With HSE, we obtain for a pair made of a Nb substitutional on Zr and a F interstitial defect (Nb$_{\mathrm{Zr}}$–F$_{\mathrm{i}}$) in monoclinic zirconium(IV) oxide (space group P2$_{1}$/c) (charge -2, spin 1, about C1 symmetry, nucleus: F with 3 Zr at 2.20 to 2.40 Å and 5 O at 2.30 to 2.53 Å, part of the defect, 3.28 Å from the atom with the most spin) (remark: in a test radical the isotropic part was over 25% off the all-electron value) a principal value of A(¹⁹F) with the smallest magnitude of -0.66 MHz, an intermediate-magnitude principal value of the ¹⁹F hyperfine tensor of -1.46 MHz, a principal value of A(¹⁹F) with the largest magnitude of 7.07 MHz and a core-electron contribution A$_{1c}$ to the ¹⁹F Fermi contact term of -1.00 MHz.